thermal atomic layer deposition of Rh on Rh(111) using [RhCl(CO)2]2, CH3CH2I and H2, pulsed in that order, doses: 10 Pa for 2 s then 100 Pa for 10 s then 100 Pa for 10 s, with 5 s purges
functional: a mean-field microkinetic model on rev-vdW-DF2 (worse than guessing on published processes)
remark: this model missed its lab check; the model has no sink for the precursor's carbon, so any that stays limits growth; self-limited growth
net Rh atom uptake per ALD cycle at 100 °C: 0.18 atoms/nm²